Simulation summary

The reaction [C3H4F3S]* + HfCl4 → Cl* + [C3H4F3S]HfCl3 at a full inhibitor layer of CF3C2H4SH (bound by CF3C2H4SH + OH* → C3H4SF3* + H2O; 3.3 per nm²), less one molecule per cell, on amorphous HfO2 with 6.7 OH per nm² (1.19 nm² cell) was studied in HSE06-D3(BJ)//r2SCAN+rVV10 (remark: not checked against measurements; from a constrained structure, not a true saddle; one patch of a glass that a learned potential made; the constraint may raise the top; the products lie above the transition state), where its energy of the transition state with respect to the separated reactants equals 0.12 eV.